Calculated properties

1. orthorhombic SnAg2CaGe [#63]: PBEsol density of states within about 0.4 eV of the Fermi level 0.337 states/eV per atom, energy of mixing from CaAg2Ge2 and CaAg2Sn2 in the I4/mmm structure 8.779 meV/atom
2. monoclinic InAg5Au4(100) surface [#12], film thickness 14.5 Å: PBEsol (remark: doubtful: the k-mesh, or the interpolation on it, may be too coarse) work function 4.6 eV